crystal	symmetry	theory	remark	result
Co3TeO6	R3	r2SCAN+U	-	ratio of bulk to shear moduli (K/G) 2.69; longitudinal elastic wave velocity (vl) 6.43 km/s; transverse sound velocity 3.21 km/s; Debye sound velocity vD 3.60 km/s; TD 484 K; minimum lattice contribution to the thermal conductivity 1.5 W m-1 K-1
CeRh6Si4	P-6m2	r2SCAN	-	calculated VBM–CBM gap 0.0 eV
NaLi2AcAs2	P-3m1	r2SCAN	-	atomic volume 22 Å3/atom
CuCo4FeSe8	F-43m	r2SCAN	-	mean Bader effective charge QB of Cu 0.44 e; mean Bader effective charge QB of Co 0.60 e; mean Bader effective charge QB of Fe 0.95 e; mean Bader effective charge QB of Se -0.47 e
La2IrCu	P4/mmm	r2SCAN	-	absorptive part of the interband relative permittivity at 0.5 eV 48; absorptive part of the interband relative permittivity at 0.75 eV 44; absorptive part of the interband relative permittivity at 1 eV 22; absorptive part of the interband relative permittivity at 1.25 eV 16; absorptive part of the interband relative permittivity at 1.5 eV 12; absorptive part of the interband relative permittivity at 2 eV 20
Ag2Ga7	P-31m	r2SCAN	-	mean Bader effective charge QB of Ag -0.18 e; mean Bader effective charge QB of Ga 0.05 e
CsAu3S2	P-3m1	r2SCAN+rVV10	-	electron eff. mass (ab plane) 0.35 m₀; electron effective mass along [001] 0.43 m₀
Sr2NiPdN	P4/mmm	r2SCAN	-	ħω_p (intraband, unscreened) 3.21 eV; lowest of the three principal unscreened plasma energies 1.38 eV; lowest-energy plasmon 4.45 eV; transparency window width above the plasmon energy 0.00 eV; solar absorptance αs (opaque) 51 %; light transmittance τv of a 10 nm layer 30 %
NH4B11O16(OH)2	C2/c	r2SCAN+rVV10	-	O 2p electron count per atom (filled states) 4.9; centroid of the occupied O 2p PDOS (E_VBM = 0) -3.10 eV
Pu5Pt3	P6_3/mcm	r2SCAN	-	enthalpy of formation -0.8 eV/atom
Au2TlP	I-42d	r2SCAN+rVV10	-	conduction-band effective mass 0.23 m₀
La2Ga6Al	P-3m1	r2SCAN	-	absorptive part of the interband relative permittivity at 3 eV 19; absorptive part of the interband relative permittivity at 5 eV 6.6
La2CuGa3	P-6m2	r2SCAN	-	nearest-neighbour bond length d(Cu–Ga) 2.48 Å; shortest Ga–Ga bond length 2.48 Å; nearest-neighbour bond length d(La–Cu) 3.23 Å
Ba2Pd8As	Amm2	r2SCAN	-	magnitude of the As quadrupole coupling constant 22.4 MHz; position of the highest-frequency peak in the arsenic NQR spectrum 12.7 MHz
RuRh5Ga6	Immm	r2SCAN	-	real part of the dielectric function at 633 nm 6.5; imaginary part of the dielectric function at 633 nm 18
La6Ge2Te3Se	C2/m	HSE06	-	calculated VBM–CBM gap 0.0 eV
CsCeBeSe4	P2_1/m	HSE06	-	size of the largest magnetic moment inside any cerium atomic sphere 0.47 Bohr magnetons
Sc2IrCu	P4/mmm	r2SCAN	-	3d-projected local density of states at the Fermi level per eV per scandium atom 0.51; 5d-projected local density of states at the Fermi level per eV per iridium atom 0.17; 3d-projected local density of states at the Fermi level per eV per copper atom 0.12
C12H16O2	P-1	r2SCAN+rVV10	-	calculated minimum direct band gap 3.62 eV
NiF3	P2/m	r2SCAN+U+rVV10 shifted to the HSE06 gap	-	energy at which direct absorption first reaches 1 per micrometre 5.32 eV; calculated optical absorption onset relative to Eg 0.38 eV; energy at which direct absorption first reaches 10 per micrometre 7.56 eV; α_dir(589 nm) 0.00 per μm; photovoltaic efficiency limit of a 0.5 μm film from direct optical transitions 0.0 %
Ag2CrS2F	P-3m1	r2SCAN	-	modulus of rigidity (G) 15.0 GPa; elastic modulus (E) 42.6 GPa; transverse contraction ratio 0.42; mass density 5.92 g/cm^3; bulk modulus 83.6 GPa; universal anisotropy index (5G_V/GR + KV/KR − 6) 4.9
Hf4InC2Bi	P-6m2	r2SCAN	metallic, and in good metals electrons carry most of the heat	ratio of bulk to shear moduli (K/G) 1.62; longitudinal elastic wave velocity (vl) 4.50 km/s; transverse sound velocity 2.62 km/s; Debye sound velocity vD 2.91 km/s; TD 331 K; minimum lattice contribution to the thermal conductivity 0.79 W m-1 K-1
KPbCr2F9	Pnma	r2SCAN+U	-	effective mass of electrons along the crystallographic b axis 3.5 m₀; a-axis electron effective mass 4.9 m₀; electron effective mass along [001] 5.2 m₀
Sc5Mg2Pt2In	P4/mbm	r2SCAN	-	nearest-neighbour bond length d(Sc–Pt) 2.64 Å; nearest-neighbour bond length d(Sc–In) 3.03 Å; nearest-neighbour bond length d(Mg–Pt) 3.19 Å